Relaxed structures from a DFT study of these cases:
- a 2-atom Al cluster on α-cristobalite SiO2(101) with 2.4 OSiMe3 and 2.4 OH per nm²
- a single Al adatom on α-cristobalite SiO2(101) with 2.4 OSiMe3 and 2.4 OH per nm²
- a 3-atom Al cluster on α-cristobalite SiO2(101) with 2.4 OSiMe3 and 2.4 OH per nm²
- a 4-atom Al cluster on α-cristobalite SiO2(101) with 2.4 OSiMe3 and 2.4 OH per nm²
- a 5-atom Al cluster on α-cristobalite SiO2(101) with 2.4 OSiMe3 and 2.4 OH per nm²
- a 6-atom Al cluster on α-cristobalite SiO2(101) with 2.4 OSiMe3 and 2.4 OH per nm²

They can include metastable forms and reference structures, such as a clean host or a free molecule. Learned potentials proposed many of the starting structures, and made any amorphous part.

A slab (Al5C12H48O64Si36, net moment 1 μB), relaxed in rev-vdW-DF2 with the first 40 atoms held:
165
Lattice="12.8567 0 0 -2.0524 12.6918 0 0 0 30.6" pbc="T T F"
H 7.08 2.814 2
H 3.353 5.987 2
H -0.375 9.16 2
H 8.755 12.333 2
H 1.73 0.184 2.474
H 10.859 3.357 2.474
H 7.132 6.53 2.474
H 3.405 9.703 2.474
O 5.86 1.102 3.332
O 2.133 4.275 3.332
O 11.262 7.448 3.332
O 7.535 10.621 3.332
Si 6.589 2.542 3.355
Si 2.862 5.715 3.355
Si -0.866 8.888 3.355
Si 8.264 12.061 3.355
Si 2.254 0.294 3.843
O 9.266 0.518 3.774
Si 11.383 3.467 3.843
O 5.539 3.691 3.774
Si 7.656 6.64 3.843
O 1.812 6.864 3.774
Si 3.929 9.813 3.843
O 10.942 10.037 3.774
O 0 2.816 3.898
O 9.129 5.989 3.898
O 5.402 9.162 3.898
O 1.675 12.335 3.898
Si 5.232 0.017 4.345
O 2.383 1.84 4.29
Si 1.505 3.19 4.345
O 11.512 5.013 4.29
Si 10.634 6.363 4.345
O 7.785 8.186 4.29
Si 6.907 9.536 4.345
O 4.058 11.358 4.29
O 7.806 2.577 4.414
O 4.078 5.75 4.414
O 0.351 8.923 4.414
O 9.48 12.096 4.414
Si 9.106 1.722 4.85
O 10.421 2.671 4.89
Si 5.376 4.888 4.865
O 6.689 5.844 4.892
Si 1.648 8.06 4.862
O 2.961 9.018 4.896
Si 10.777 11.232 4.869
O -0.762 12.183 4.893
O 1.586 3.813 5.849
O 10.701 7.003 5.844
O 5.272 0.637 5.851
O 6.896 10.139 5.874
O 8.877 1.12 6.331
O 5.149 4.281 6.353
O 1.411 7.462 6.355
O 10.548 10.636 6.366
O 0.553 1.828 7.23
O 9.56 5.057 7.164
Si 1.147 3.339 7.34
Si 10.232 6.532 7.329
O 5.824 8.23 7.33
O 2.163 11.383 7.285
Si 4.856 0.199 7.355
Si 6.479 9.718 7.398
O 11.13 0.58 7.643
O 7.354 3.708 7.729
O 3.601 6.868 7.749
Si 9.627 1.175 7.769
Si 5.848 4.308 7.823
Si 2.093 7.449 7.829
O -0.124 10.077 7.759
O 3.705 1.188 7.931
O -0.018 4.331 7.885
O 9.118 7.563 7.901
Si -1.648 10.656 7.853
O 5.384 10.738 8.051
O 6.128 0.274 8.348
Si 12.591 0.892 8.287
Si 8.852 4.07 8.252
Si 1.379 10.367 8.264
O 9.716 2.695 8.353
O 2.388 3.415 8.385
O 5.942 5.827 8.41
O 11.482 6.521 8.365
Si 5.075 7.208 8.357
O 2.175 8.975 8.437
O 7.772 9.763 8.38
O -1.528 12.167 8.454
O 8.773 0.246 8.764
O 4.983 3.375 8.825
O 1.22 6.526 8.826
Si 3.622 2.49 8.918
Si -0.13 5.61 8.889
Si 8.989 8.831 8.924
O 10.357 9.723 8.862
Si 5.335 12.109 8.939
O 8.869 4.744 9.739
O 12.521 1.562 9.768
O 1.341 11.053 9.815
H 12.194 2.475 9.86
H 8.306 5.523 9.889
O 5.027 7.793 9.873
H 0.867 11.912 9.887
H 4.297 8.366 10.194
H 7.607 2.365 10.332
O 3.397 1.958 10.426
O -0.328 5.054 10.393
O 8.738 8.288 10.415
O 5.167 11.908 10.534
H -0.107 7.959 10.794
H 10.974 7.808 10.858
H 3.076 5.03 11.015
H 6.039 1.98 11.066
H 10.025 1.299 11.233
C 7.122 1.997 11.246
H 6.49 6.311 11.219
H 6.134 9.693 11.243
H 8.081 12.228 11.2
H 4.729 4.49 11.411
C -0.958 7.626 11.414
Si 7.784 0.308 11.714
C 9.668 0.383 11.725
H 0.669 3.063 11.716
C 3.68 4.471 11.748
Al 1.773 10.316 11.69
Si 3.127 2.691 11.931
H 9.922 4.789 11.894
Si -0.675 5.833 11.858
Si 8.004 8.164 11.924
H 7.332 2.734 12.039
C 7.19 6.483 12.049
H 1.05 1.381 12.133
H 7.913 5.656 12.101
C 6.78 9.545 12.118
C 1.323 2.43 12.328
H -0.952 8.258 12.312
H 7.312 10.485 12.321
C 10.765 4.864 12.593
H 1.661 6.259 12.584
H 3.631 5.008 12.708
H 10.052 0.389 12.759
H 11.117 3.84 12.804
Al 3.27 8.688 12.845
C 0.768 5.807 13.037
H 6.594 6.451 12.976
H 6.134 9.337 12.987
H 4.05 0.743 13.184
C 4.14 1.839 13.246
H 5.206 2.097 13.208
H 9.836 9.308 13.172
C 9.258 8.379 13.295
H 1.119 2.635 13.391
H 1.027 4.811 13.415
H 9.961 7.544 13.396
Al -0.054 11.169 13.368
H 4.008 12.248 13.362
C 5.087 12.451 13.374
H 10.413 5.292 13.543
H 5.589 11.541 13.731
H 0.498 6.443 13.897
H 7.326 0.557 14.112
H 3.756 2.141 14.235
H 8.698 8.463 14.243
Al 1.703 9.927 14.66
Al 3.195 7.972 15.394

A slab (Al6C12H48O64Si36), relaxed in r2SCAN+rVV10 with the first 40 atoms held:
166
Lattice="12.8567 0 0 -2.0524 12.6918 0 0 0 30.6" pbc="T T F"
H 7.08 2.814 2
H 3.353 5.987 2
H -0.375 9.16 2
H 8.755 12.333 2
H 1.73 0.184 2.474
H 10.859 3.357 2.474
H 7.132 6.53 2.474
H 3.405 9.703 2.474
O 5.86 1.102 3.332
O 2.133 4.275 3.332
O 11.262 7.448 3.332
O 7.535 10.621 3.332
Si 6.589 2.542 3.355
Si 2.862 5.715 3.355
Si -0.866 8.888 3.355
Si 8.264 12.061 3.355
Si 2.254 0.294 3.843
O 9.266 0.518 3.774
Si 11.383 3.467 3.843
O 5.539 3.691 3.774
Si 7.656 6.64 3.843
O 1.812 6.864 3.774
Si 3.929 9.813 3.843
O 10.942 10.037 3.774
O 0 2.816 3.898
O 9.129 5.989 3.898
O 5.402 9.162 3.898
O 1.675 12.335 3.898
Si 5.232 0.017 4.345
O 2.383 1.84 4.29
Si 1.505 3.19 4.345
O 11.512 5.013 4.29
Si 10.634 6.363 4.345
O 7.785 8.186 4.29
Si 6.907 9.536 4.345
O 4.058 11.358 4.29
O 7.806 2.577 4.414
O 4.078 5.75 4.414
O 0.351 8.923 4.414
O 9.48 12.096 4.414
Si 9.103 1.722 4.834
Si 5.377 4.891 4.848
Si 1.648 8.068 4.841
O 10.41 2.671 4.867
O 6.681 5.846 4.867
O 2.957 9.016 4.867
Si 10.778 11.235 4.854
O -0.774 12.191 4.866
O 5.282 0.637 5.835
O 1.528 3.805 5.847
O 10.674 7.003 5.829
O 6.925 10.155 5.845
O 8.879 1.113 6.306
O 5.19 4.294 6.336
O 1.431 7.486 6.328
O 10.589 10.639 6.345
O 9.607 5.081 7.223
O 2.138 11.41 7.248
Si 4.846 0.195 7.323
O 0.49 1.894 7.298
Si 10.25 6.562 7.323
O 5.88 8.239 7.281
Si 6.51 9.726 7.347
Si 1.125 3.378 7.355
O 11.105 0.562 7.631
Si 9.613 1.158 7.739
O 3.637 6.936 7.67
O 7.383 3.768 7.75
Si 5.87 4.325 7.803
Si 2.141 7.527 7.776
O -0.097 10.1 7.776
Si -1.606 10.672 7.824
O 3.735 1.223 7.879
O 9.144 7.581 7.91
O 0.026 4.392 7.971
O 5.406 10.739 7.958
O 6.123 0.256 8.306
Si 12.554 0.881 8.283
O 9.717 2.675 8.296
O 2.417 3.438 8.322
Si 8.892 4.062 8.259
O 11.539 6.609 8.29
Si 5.104 7.229 8.281
O 7.789 9.785 8.324
Si 1.398 10.425 8.304
O 5.918 5.838 8.388
O 2.22 9.031 8.373
O -1.536 12.187 8.395
O 8.739 0.258 8.742
Si 3.64 2.516 8.845
O 5.002 3.387 8.784
O 1.283 6.603 8.772
O 10.363 9.757 8.811
Si -0.081 5.741 8.863
Si 9.007 8.877 8.876
Si 5.324 12.088 8.855
O 12.434 1.48 9.785
O 8.957 4.641 9.771
O 5.037 7.823 9.791
O 1.425 11.053 9.8
H 12.046 2.353 9.898
H 4.627 8.684 9.923
H 1.064 11.936 9.931
H 8.417 5.404 9.997
O 3.387 1.997 10.346
O -0.306 5.377 10.412
O 8.721 8.397 10.374
O 5.138 11.739 10.413
H -0.006 8.462 10.581
H 7.675 2.203 10.662
H 11.133 8.159 10.847
H 5.983 1.788 10.947
H 3.749 4.993 11.066
H 6.792 6.093 11.062
H 9.894 0.427 11.293
C -0.737 8.074 11.297
H 6.327 9.878 11.29
C 6.986 1.74 11.374
H 0.874 3.567 11.414
H 5.168 4.101 11.624
Si 3.163 2.7 11.841
C 4.114 4.301 11.831
Si -0.282 6.337 11.779
H 2.166 6.752 11.765
Si 8.007 8.108 11.839
Si 5.455 12.684 11.757
C 7.445 6.333 11.908
H 0.85 1.915 12.033
H 8.247 5.597 11.981
C 9.332 0.009 12.132
C 1.34 2.887 12.128
C 6.514 9.187 12.112
H 5.619 8.577 12.245
H -0.707 8.736 12.167
H 7.002 2.354 12.28
H 7.69 11.715 12.351
C 1.432 6.434 12.509
H 10.4 5.453 12.553
H 4.06 4.812 12.796
H 6.823 6.216 12.803
H 3.408 11.867 12.873
H 3.448 0.52 12.985
H 9.518 0.647 13.002
H 1.769 5.497 12.951
C 11.41 5.504 12.966
H 6.657 9.782 13.018
C 3.813 1.538 13.142
H 1.15 3.263 13.137
H 11.745 4.478 13.14
H 9.59 9.53 13.08
C 4.463 11.929 13.139
H 4.902 1.509 13.173
H 10.112 7.845 13.163
C 9.242 8.497 13.174
H 1.413 7.196 13.296
H 4.807 10.915 13.351
H 11.361 6.01 13.933
H 3.448 1.866 14.12
H 4.55 12.514 14.059
H 8.759 8.396 14.15
Al 7.253 4.151 15.259
Al 3.737 6.873 15.353
Al 6.542 6.441 15.917
Al 5.355 8.726 15.927
Al 4.54 4.644 16.098
Al 5.724 2.346 16.198

A slab (Al6C12H48O64Si36), relaxed in r2SCAN+rVV10 with the first 40 atoms held:
166
Lattice="12.8567 0 0 -2.0524 12.6918 0 0 0 30.6" pbc="T T F"
H 7.08 2.814 2
H 3.353 5.987 2
H -0.375 9.16 2
H 8.755 12.333 2
H 1.73 0.184 2.474
H 10.859 3.357 2.474
H 7.132 6.53 2.474
H 3.405 9.703 2.474
O 5.86 1.102 3.332
O 2.133 4.275 3.332
O 11.262 7.448 3.332
O 7.535 10.621 3.332
Si 6.589 2.542 3.355
Si 2.862 5.715 3.355
Si -0.866 8.888 3.355
Si 8.264 12.061 3.355
Si 2.254 0.294 3.843
O 9.266 0.518 3.774
Si 11.383 3.467 3.843
O 5.539 3.691 3.774
Si 7.656 6.64 3.843
O 1.812 6.864 3.774
Si 3.929 9.813 3.843
O 10.942 10.037 3.774
O 0 2.816 3.898
O 9.129 5.989 3.898
O 5.402 9.162 3.898
O 1.675 12.335 3.898
Si 5.232 0.017 4.345
O 2.383 1.84 4.29
Si 1.505 3.19 4.345
O 11.512 5.013 4.29
Si 10.634 6.363 4.345
O 7.785 8.186 4.29
Si 6.907 9.536 4.345
O 4.058 11.358 4.29
O 7.806 2.577 4.414
O 4.078 5.75 4.414
O 0.351 8.923 4.414
O 9.48 12.096 4.414
Si 9.104 1.722 4.836
Si 5.377 4.892 4.847
Si 1.648 8.069 4.84
O 10.41 2.671 4.867
O 6.681 5.846 4.867
O 2.958 9.015 4.866
Si 10.778 11.235 4.854
O -0.774 12.191 4.866
O 5.283 0.637 5.836
O 1.52 3.804 5.85
O 10.672 7.005 5.827
O 6.931 10.153 5.845
O 8.886 1.115 6.31
O 5.185 4.293 6.333
O 1.431 7.484 6.325
O 10.592 10.64 6.344
O 9.632 5.067 7.225
O 2.152 11.396 7.239
Si 4.857 0.182 7.323
O 0.505 1.885 7.305
Si 10.263 6.553 7.321
O 5.904 8.221 7.275
Si 6.523 9.712 7.345
Si 1.137 3.37 7.361
O 11.113 0.57 7.64
O 3.65 6.936 7.646
Si 9.615 1.153 7.746
O 7.393 3.77 7.717
Si 5.877 4.316 7.794
Si 2.152 7.52 7.767
O -0.089 10.1 7.769
Si -1.599 10.668 7.822
O 3.743 1.2 7.895
O 9.154 7.561 7.921
O 0.038 4.371 8.004
O 5.414 10.716 7.959
O 6.136 0.238 8.304
Si 12.563 0.877 8.292
O 9.705 2.665 8.318
O 2.441 3.429 8.312
Si 8.891 4.059 8.254
O 11.562 6.605 8.273
Si 5.113 7.219 8.271
O 7.804 9.773 8.321
Si 1.408 10.417 8.298
O 5.918 5.823 8.391
O 2.223 9.021 8.373
O -1.534 12.179 8.401
O 8.749 0.236 8.741
Si 3.656 2.504 8.847
O 5.026 3.363 8.775
O 1.307 6.584 8.762
O 10.376 9.744 8.807
Si -0.067 5.739 8.866
Si 9.02 8.866 8.876
Si 5.334 12.065 8.855
O 12.453 1.475 9.796
O 8.928 4.649 9.763
O 5.031 7.816 9.778
O 1.436 11.05 9.792
H 12.065 2.348 9.911
H 4.645 8.689 9.902
H 1.076 11.933 9.924
H 8.439 5.455 9.952
O 3.403 2.003 10.352
O -0.305 5.427 10.427
O 8.734 8.388 10.375
O 5.148 11.704 10.409
H 0.015 8.53 10.457
H 7.736 2.146 10.692
H 6.03 1.769 10.949
H 11.181 8.225 10.853
H 3.904 4.976 11.041
C -0.659 8.162 11.236
H 9.91 0.263 11.335
H 6.927 6.035 11.315
C 7.025 1.697 11.392
H 0.955 3.668 11.406
H 6.349 9.858 11.363
H 2.288 6.75 11.485
H 5.276 4.043 11.636
Si -0.163 6.445 11.745
Si 3.214 2.721 11.848
C 4.227 4.286 11.825
Si 5.449 12.627 11.772
Si 8.089 8.143 11.879
H 8.515 5.65 12.029
H 0.875 2.034 12.065
C 1.4 2.989 12.134
C 7.669 6.338 12.063
H 5.656 8.429 12.13
H -0.573 8.853 12.078
C 6.515 9.103 12.131
C 7.266 12.603 12.184
H 7.042 2.31 12.299
C 1.608 6.548 12.317
H 7.634 11.617 12.468
H 4.174 4.824 12.775
H 1.955 5.648 12.825
H 10.579 5.647 12.751
H 3.372 11.792 12.808
H 3.36 0.555 13.028
H 9.511 0.59 13.021
H 7.174 6.204 13.032
H 1.702 7.393 13.01
H 9.641 9.731 12.957
H 4.902 1.412 13.129
C 3.82 1.54 13.146
H 1.23 3.396 13.134
C 11.621 5.701 13.071
C 9.333 8.699 13.146
H 6.55 9.604 13.101
C 4.415 11.865 13.118
H 10.229 8.081 13.168
H 11.953 4.685 13.296
H 4.766 10.855 13.337
H 11.663 6.28 13.998
H 4.455 12.444 14.044
H 3.544 1.915 14.136
H 8.876 8.665 14.14
Al 6.118 4.104 15.403
Al 4.127 8.167 15.487
Al 8.291 5.394 15.805
Al 1.975 6.863 15.904
Al 4.043 5.305 16.025
Al 6.191 6.921 16.042

A slab (Al6C12H48O64Si36), relaxed in r2SCAN+rVV10 with the first 40 atoms held:
166
Lattice="12.8567 0 0 -2.0524 12.6918 0 0 0 30.6" pbc="T T F"
H 7.08 2.814 2
H 3.353 5.987 2
H -0.375 9.16 2
H 8.755 12.333 2
H 1.73 0.184 2.474
H 10.859 3.357 2.474
H 7.132 6.53 2.474
H 3.405 9.703 2.474
O 5.86 1.102 3.332
O 2.133 4.275 3.332
O 11.262 7.448 3.332
O 7.535 10.621 3.332
Si 6.589 2.542 3.355
Si 2.862 5.715 3.355
Si -0.866 8.888 3.355
Si 8.264 12.061 3.355
Si 2.254 0.294 3.843
O 9.266 0.518 3.774
Si 11.383 3.467 3.843
O 5.539 3.691 3.774
Si 7.656 6.64 3.843
O 1.812 6.864 3.774
Si 3.929 9.813 3.843
O 10.942 10.037 3.774
O 0 2.816 3.898
O 9.129 5.989 3.898
O 5.402 9.162 3.898
O 1.675 12.335 3.898
Si 5.232 0.017 4.345
O 2.383 1.84 4.29
Si 1.505 3.19 4.345
O 11.512 5.013 4.29
Si 10.634 6.363 4.345
O 7.785 8.186 4.29
Si 6.907 9.536 4.345
O 4.058 11.358 4.29
O 7.806 2.577 4.414
O 4.078 5.75 4.414
O 0.351 8.923 4.414
O 9.48 12.096 4.414
Si 9.103 1.722 4.836
Si 5.377 4.891 4.848
Si 1.649 8.069 4.839
O 10.41 2.671 4.867
O 6.681 5.845 4.867
O 2.957 9.016 4.866
Si 10.778 11.235 4.854
O -0.774 12.191 4.866
O 5.28 0.64 5.834
O 10.671 7.001 5.829
O 6.942 10.153 5.844
O 1.518 3.804 5.85
O 8.88 1.116 6.309
O 5.185 4.294 6.336
O 1.431 7.487 6.324
O 10.588 10.64 6.345
O 9.608 5.077 7.233
O 2.126 11.415 7.242
Si 4.843 0.196 7.322
O 0.483 1.896 7.306
Si 10.247 6.56 7.322
O 5.886 8.232 7.267
Si 6.515 9.719 7.34
Si 1.12 3.379 7.36
O 11.098 0.565 7.645
Si 9.603 1.157 7.747
O 7.379 3.765 7.741
O 3.642 6.941 7.664
Si 5.868 4.326 7.802
Si 2.145 7.531 7.769
O -0.102 10.099 7.781
Si -1.611 10.672 7.825
O 3.737 1.227 7.885
O 9.141 7.58 7.906
O 5.402 10.735 7.926
O 0.023 4.389 7.992
O 6.118 0.248 8.307
Si 12.549 0.881 8.291
O 9.703 2.671 8.312
O 2.416 3.439 8.323
Si 8.881 4.061 8.265
O 11.539 6.613 8.284
Si 5.11 7.23 8.274
O 7.778 9.774 8.339
Si 1.395 10.428 8.301
O 5.92 5.837 8.386
O 2.218 9.035 8.369
O -1.54 12.187 8.398
O 8.73 0.249 8.744
Si 3.64 2.522 8.849
O 5.001 3.393 8.79
O 1.289 6.603 8.761
O 10.355 9.758 8.811
Si 5.319 12.07 8.843
Si -0.08 5.751 8.862
Si 9.005 8.87 8.879
O 12.437 1.478 9.795
O 8.93 4.641 9.777
O 5.045 7.828 9.781
O 1.426 11.059 9.796
H 12.04 2.347 9.911
H 4.666 8.703 9.912
H 1.063 11.942 9.924
H 8.424 5.432 9.986
O 3.385 2.004 10.35
O -0.303 5.435 10.425
O 8.736 8.371 10.375
O 5.131 11.678 10.388
H 0.055 8.552 10.456
H 7.634 2.127 10.703
H 11.215 8.246 10.83
H 5.941 1.707 10.981
H 3.931 4.936 11.22
C -0.629 8.181 11.225
H 9.85 0.356 11.348
H 6.888 6.036 11.326
H 6.369 9.85 11.344
C 6.944 1.652 11.408
H 0.929 3.644 11.406
H 2.303 6.797 11.508
Si -0.137 6.463 11.732
H 5.259 3.943 11.827
Si 5.406 12.589 11.764
Si 3.165 2.652 11.869
Si 8.087 8.127 11.88
H 0.81 1.996 12.024
C 4.206 4.194 11.974
H 8.468 5.627 12.048
C 1.35 2.941 12.126
C 7.635 6.331 12.073
H -0.553 8.867 12.072
C 6.534 9.118 12.134
H 5.663 8.463 12.169
C 7.226 12.609 12.169
H 6.962 2.25 12.325
C 1.624 6.531 12.322
H 7.641 11.625 12.386
H 1.962 5.591 12.755
H 10.594 5.663 12.763
H 3.336 11.72 12.763
H 3.328 0.396 12.889
H 4.108 4.671 12.954
H 7.15 6.214 13.048
H 9.618 9.705 13.005
H 9.435 0.544 13.054
C 3.71 1.393 13.126
H 1.165 3.326 13.132
C 11.639 5.736 13.068
H 1.714 7.305 13.089
H 10.252 8.064 13.124
C 9.34 8.657 13.149
H 6.593 9.655 13.082
C 4.375 11.793 13.089
H 4.795 1.331 13.218
H 11.989 4.729 13.307
H 4.725 10.784 13.304
H 11.693 6.355 13.97
H 4.399 12.364 14.022
H 3.298 1.675 14.101
H 8.905 8.562 14.148
Al 10.059 2.455 15.393
Al 5.872 4.341 15.589
Al 8.318 4.725 15.8
Al 7.649 2.095 15.868
Al 10.879 4.723 16.162
Al 5.142 2.083 16.45

A slab (Al6C12H48O64Si36), relaxed in r2SCAN+rVV10 with the first 40 atoms held:
166
Lattice="12.8567 0 0 -2.0524 12.6918 0 0 0 30.6" pbc="T T F"
H 7.08 2.814 2
H 3.353 5.987 2
H -0.375 9.16 2
H 8.755 12.333 2
H 1.73 0.184 2.474
H 10.859 3.357 2.474
H 7.132 6.53 2.474
H 3.405 9.703 2.474
O 5.86 1.102 3.332
O 2.133 4.275 3.332
O 11.262 7.448 3.332
O 7.535 10.621 3.332
Si 6.589 2.542 3.355
Si 2.862 5.715 3.355
Si -0.866 8.888 3.355
Si 8.264 12.061 3.355
Si 2.254 0.294 3.843
O 9.266 0.518 3.774
Si 11.383 3.467 3.843
O 5.539 3.691 3.774
Si 7.656 6.64 3.843
O 1.812 6.864 3.774
Si 3.929 9.813 3.843
O 10.942 10.037 3.774
O 0 2.816 3.898
O 9.129 5.989 3.898
O 5.402 9.162 3.898
O 1.675 12.335 3.898
Si 5.232 0.017 4.345
O 2.383 1.84 4.29
Si 1.505 3.19 4.345
O 11.512 5.013 4.29
Si 10.634 6.363 4.345
O 7.785 8.186 4.29
Si 6.907 9.536 4.345
O 4.058 11.358 4.29
O 7.806 2.577 4.414
O 4.078 5.75 4.414
O 0.351 8.923 4.414
O 9.48 12.096 4.414
Si 9.103 1.722 4.835
Si 5.377 4.892 4.847
Si 1.649 8.069 4.84
O 10.411 2.671 4.867
O 6.682 5.845 4.867
O 2.957 9.016 4.866
Si 10.778 11.235 4.855
O -0.774 12.191 4.866
O 5.282 0.64 5.833
O 10.673 7.002 5.827
O 6.94 10.152 5.846
O 1.518 3.797 5.853
O 8.879 1.119 6.309
O 5.181 4.296 6.335
O 1.434 7.486 6.326
O 10.587 10.639 6.346
O 9.62 5.072 7.231
O 2.118 11.418 7.237
Si 4.837 0.197 7.318
O 0.486 1.898 7.329
Si 10.252 6.559 7.32
O 5.883 8.229 7.263
Si 6.513 9.715 7.341
Si 1.124 3.382 7.367
O 11.097 0.57 7.645
Si 9.601 1.16 7.748
O 7.383 3.77 7.723
O 3.64 6.941 7.674
Si 5.871 4.327 7.797
Si 2.145 7.533 7.773
O -0.106 10.099 7.787
Si -1.617 10.669 7.829
O 3.734 1.232 7.876
O 9.137 7.573 7.898
O 5.399 10.729 7.933
O 0.028 4.396 7.993
O 6.112 0.244 8.304
Si 12.545 0.879 8.302
O 9.694 2.67 8.324
O 2.422 3.445 8.327
Si 8.88 4.064 8.261
O 11.541 6.62 8.284
Si 5.111 7.229 8.277
O 7.775 9.767 8.343
Si 1.393 10.43 8.302
O 5.923 5.838 8.385
O 2.22 9.04 8.366
O -1.551 12.181 8.406
O 8.727 0.245 8.739
Si 3.647 2.523 8.846
O 5.011 3.39 8.784
O 1.287 6.61 8.768
O 10.35 9.75 8.812
Si 5.314 12.069 8.839
Si -0.081 5.756 8.869
Si 9.002 8.858 8.878
O 12.417 1.46 9.812
O 8.91 4.655 9.77
O 5.057 7.83 9.784
O 1.431 11.063 9.795
H 12.069 2.348 9.934
H 4.661 8.697 9.917
H 1.076 11.948 9.927
H 8.426 5.464 9.958
O 3.41 1.999 10.346
O -0.311 5.431 10.426
O 8.731 8.345 10.369
O 5.125 11.694 10.392
H 0.048 8.528 10.491
H 7.673 2.164 10.672
H 11.204 8.232 10.851
H 5.984 1.745 10.973
H 9.897 0.351 11.216
H 3.939 4.946 11.235
H 0.983 3.683 11.332
C -0.644 8.16 11.253
H 6.402 9.867 11.336
C 6.993 1.69 11.386
H 6.863 6.043 11.388
H 2.272 6.799 11.525
Si 5.449 12.626 11.738
H 5.281 3.944 11.791
Si -0.163 6.435 11.757
H 0.821 2.037 11.946
Si 3.183 2.657 11.862
Si 8.1 8.126 11.886
C 4.233 4.193 11.972
C 1.369 2.974 12.067
H 8.464 5.632 12.051
C 7.634 6.337 12.108
H -0.571 8.844 12.102
C 6.564 9.147 12.137
C 7.291 12.635 12.065
H 5.68 8.509 12.193
H 7.02 2.288 12.302
C 1.602 6.516 12.34
H 7.696 11.651 12.302
H 10.568 5.613 12.73
H 1.958 5.578 12.763
H 3.269 0.416 12.899
H 9.525 0.61 12.922
H 9.706 9.678 12.945
H 3.436 11.769 12.854
H 4.163 4.656 12.959
C 3.707 1.393 13.119
H 1.147 3.358 13.065
C 11.608 5.668 13.058
H 7.184 6.224 13.1
H 1.685 7.285 13.114
C 9.372 8.655 13.136
H 6.645 9.698 13.077
C 4.485 11.873 13.136
H 4.788 1.278 13.169
H 10.25 8.013 13.15
H 11.945 4.646 13.253
H 4.858 10.88 13.386
H 11.641 6.215 14.003
H 4.533 12.49 14.036
H 3.356 1.688 14.111
H 8.928 8.642 14.135
Al 12.176 0.171 14.234
Al 10.339 2.274 15.068
Al 7.744 12.186 15.718
Al -0.139 1.962 16.002
Al 10.14 11.943 16.626
Al 10.322 1.321 17.441
